Q: What does RPBE on rescaled r²SCAN geometries give for the N_i–N_i defect pair in Co (cobalt) [Fm-3m] (108-site cell, d(N–N) = 3.66 Å, 1 host neighbor in common, CN(N–Co) = 6 for each) (remark: not checked against measurements)?
A: The binding energy E$_{b}$ (positive values indicate an attractive interaction) is -0.016 eV.

Task: estimate the r²SCAN result for the B-N interstitial pair in Ru (ruthenium) [P6$_{3}$/mmc] (pair at 2.70 Å in a cell of 96 lattice sites, bridged by 2 host atoms, 6 Ru in the first shell of B, 6 in that of N) (remark: not checked against measurements; may not be converged with the cell's size).
Answer: binding energy E$_{b}$ (positive values indicate an attractive interaction) -0.278 eV

Task: estimate the PBEsol on rescaled r²SCAN geometries result for the substitutional Mg-P pair (both on Cu sites) in Cu (copper) [Fm-3m] (108-site supercell, pair separation 4.40 Å, lattice-site separation 4.37 Å, 2 common host neighbors) (remark: the same calculation in r2SCAN missed its lab check on indium's pairs in Cu and Ag).
Answer: binding energy E$_{b}$ (positive values indicate an attractive interaction) 0.002 eV

Q: What does RPBE on rescaled r²SCAN geometries give for the Ta_Mo-C_i pair in Mo (molybdenum) [Im-3m] (108-site supercell, pair separation 2.22 Å, 4 common host neighbors, C coordinated by 5 Mo) (remark: not checked against measurements)?
A: The binding energy E$_{b}$ (positive values indicate an attractive interaction) is 0.145 eV.

Q: What does r²SCAN give for the Al–N complex, with Al substituting for Si and N sitting off-center in the Ni vacancy, in NiSi (nickel monosilicide) [Pnma] (MnP-type structure, 96-site supercell, pair separation 1.89 Å, ideal site separation 2.31 Å, 1 shared host neighbour(s), N coordinated by 2 Si and 1 Ni) (remark: not checked against measurements; may include binding to the vacancy beside N; the interaction reaches far, so further shells and periodic images may matter)?
A: The binding energy E$_{b}$ (positive values indicate an attractive interaction) is 0.335 eV.

Task: estimate the RPBE on rescaled r²SCAN geometries result for the Ti_Al-O_i pair in RuAl (ruthenium aluminide) [Pm-3m] (CsCl-structured host, 108-site supercell, separation 3.43 Å, disjoint first-neighbour shells, local environment of O: 2 Al, 2 Ru) (remark: not checked against measurements).
Answer: binding energy E$_{b}$ (positive values indicate an attractive interaction) -0.059 eV